Calculated properties

DyCoPt [P63/mmc]; PBE; lattice constant a: 4.128 Å; lattice constant c: 7.689 Å
tetragonal Ge3Ta5 [I4/mcm]; r2SCAN; volume: 16.5 Å³ per atom
tetragonal Mg6NPZn2 [P4/mmm]; PBE+D3 (remark: doubtful: it includes the strain energy of another functional's geometry); energy of formation: -0.11 eV per atom
monoclinic Co2Mn2O8Zn [C2]; PBE+U; net moment: 0.54 μB per atom
rhombohedral Si5Sn3 [R3m]; PBEsol (remark: doubtful); density of states within about 0.2 eV of the Fermi level: 0.041 states/eV per atom
HfSnSi2O8 [I-4m2]; PBE; calculated smallest direct gap: 2.663 eV
monoclinic Ag2CO3 [C2/m]; HSE06; calculated band gap: 1.88 eV [observed: Ag2CO3 (monoclinic, P21/m): band gap 2.5 eV]
orthorhombic GeO8Si2Sn [Imm2]; r2SCAN+D3(BJ); calculated smallest direct gap: 3.354 eV
orthorhombic Mo3W4 [Fmmm], biaxially strained by +1% in the (001) plane; PBEsol; volume: 15.7 Å³ per atom
Al2Ge4O11 [P-1], -1% uniaxial strain along [010]; r2SCAN+D3(BJ); mean electron mass: 0.44 electron masses
orthorhombic FeRu [Cmmm]; SevenNet-l3i5 (machine-learned potential); shear modulus (Hill average): 80.35 GPa; Young's modulus (Hill average): 220.9 GPa
orthorhombic N4NbZr3 [Cmmm], [001], [100] shear strain component = +6.75%; PBE; density of states within about 0.2 eV of the Fermi level: 0.399 states/eV per atom; energy relative to the unstrained cell: 38.04 meV/atom; shear stress: 15.50 GPa